DFT results

We ran r2SCAN+rVV10 with HSE06 band edges on the CaGeN2 (110) (I-42d)/RbTmO2 (0001) (R-3m) heterojunction, fit 2 (remark: 4f levels left out) and found that its barrier height for holes going from the film to the substrate is -1.99 eV and its barrier height for electrons going from the substrate to the film is -3.10 eV.